Calculated properties

r2SCAN+rVV10 predicts that the band of the skeletal bend at CH bonded to two C and two Mo (2 modes per cell) at the reacting site after the step RuCp2 → Ru(C5H5)* + C5H5* on bare molybdenum (110) substrate (computational cell 1.1 nm² in area) (remark: not checked against measurements; the product may have lower forms) has an IR intensity per cell from the dynamic dipole normal to the surface of 0.1 km/mol. r2SCAN+rVV10 gives a capacitor at V = 0 (film: wurtzite Al$_{0.67}$Sc$_{0.33}$N (0001), both electrodes: TiN (111) with Ti termination) (8 cation planes thick, ordered alloy with zigzag chains of the rarer cation, rock-salt TiN strained to fit the film, abrupt single-domain model, polarized from bottom to top, with one added N atom in the layer of cation plane 2 from the bottom, one per 55 Å², neutral cell, planes counted from the interface that the polarization points away from) (remark: not checked against measurements; the electrode is strained by up to 5.6%) an out-of-plane polar offset Δz(cation–anion) at cation plane 7 of 0.51 Å and an out-of-plane polar offset Δz(cation–anion) at cation plane 8 of 0.55 Å. DFT (r2SCAN) gives Ti substituting for Si at the Σ5 (310)[001] symmetric tilt grain boundary in fluorite CoSi2 (one solute atom per 0.89 nm²) (remark: not checked against measurements; the solute relaxes over 1 Å off that site) a solute binding energy at the most stable site relative to a substitutional site in bulk CoSi$_{2}$, negative if bound of -1.39 eV. rev-vdW-DF2//r2SCAN+rVV10 gives the reaction Zr(CH3COO)* + F* + CH3COOH(g) → Zr(CH3COO)2* + HF(g) at the added Zr atom (originally bonded to 6 F) on β-ZrF$_{4}$(100) with one additional formula unit of ZrF$_{4}$ (periodic surface cell, 1.54 nm² in area) (remark: not checked against measurements) an energy of reaction for ligand uptake of -0.33 eV.